Calculated properties

orthorhombic Ta2NbSi6 (C222) | DFT (PBE) | density 7.814 g/cm³ | mean distance to the nearest neighbour 2.586 Å | lattice constant a 4.810 Å | lattice constant b 8.336 Å | lattice constant c 6.606 Å | mean distance from the Nb site to its 10 nearest neighbours 2.713 Å
orthorhombic NaLiB2H8 (Amm2) | DFT (PBEsol) | density 0.965 g/cm³ | mean distance to the nearest neighbour 1.372 Å | lattice constant a 6.144 Å | lattice constant b 5.948 Å | lattice constant c 5.617 Å | mean distance from the H site to its first shell of neighbours 1.228 Å
LiAg3 (I4/mmm) | DFT-LDA | density 8.947 g/cm³ | mean distance to the nearest neighbour 2.779 Å | lattice constant a 3.930 Å | lattice constant c 7.946 Å | mean distance from the Li site to its 12 nearest neighbours 2.789 Å
orthorhombic MgHgCu (Imma) | DFT-LDA | density 9.353 g/cm³ | mean distance to the nearest neighbour 2.672 Å | lattice constant a 5.060 Å | lattice constant b 5.663 Å | lattice constant c 7.148 Å | mean distance from the Hg site to its 12 nearest neighbours 2.863 Å
rutile tantalum dioxide (P4_2/mnm) | DFT (PBE) | density 9.849 g/cm³ | mean distance to the nearest neighbour 2.022 Å | lattice constant a 4.997 Å | lattice constant c 2.876 Å | shortest distance from Ta to another atom 2.022 Å [experimental value: density = 10 g/cm³ (tetragonal, 298 K), a = 4.709, c = 3.065 Å (tetragonal)]
Sc4GaN5 (R-3m) | DFT (PBE) | density 4.747 g/cm³ | mean distance to the nearest neighbour 2.230 Å | lattice constant a 3.175 Å | lattice constant c 38.41 Å | mean distance from the Ga site to its 6 nearest neighbours 2.189 Å
GaAlN2 (P2/m) | DFT (PBEsol) | density 4.426 g/cm³ | mean distance to the nearest neighbour 1.737 Å | lattice constant a 5.380 Å | lattice constant b 3.108 Å | lattice constant c 5.878 Å | β of the conventional cell 107.8 °
tetragonal TiPdZn2 (P4/mmm) | DFT (PBEsol) | density 8.223 g/cm³ | mean distance to the nearest neighbour 2.626 Å | lattice constant a 2.995 Å | lattice constant c 6.419 Å | mean distance from the Pd site to its 8 nearest neighbours 2.593 Å